{"compound": "monoclinic zirconium dioxide", "system": "tin dopant on a zirconium site, neutral, 1e20 defects/cm³, averaged over directions", "method": "r2SCAN + T-matrix and Boltzmann transport", "remark": "this method missed its lab check; the host's anharmonic force constants fit less well than usual", "κL at 200 K [W/mK]": 15.0, "κL at 400 K [W/mK]": 7.49, "κL at 600 K [W/mK]": 5.24}
{"compound": "aluminum nitride (AlN)", "space_group": "P63mc", "system": "wurtzite structure, under a constant hydrostatic pressure of 4 GPa, in shear on (0001) along [1-100], other stresses relaxed, stress and strain counted from the hydrostatic state", "method": "RPBE", "true shear stress at a shear strain of 1.4% [GPa]": 1.56, "true shear stress at a shear strain of 3.5% [GPa]": 3.88, "true shear stress at a shear strain of 7% [GPa]": 7.55, "true shear stress at a shear strain of 10.5% [GPa]": 10.8, "true shear stress at a shear strain of 14% [GPa]": 13.6, "true shear stress at a shear strain of 17.5% [GPa]": 15.9}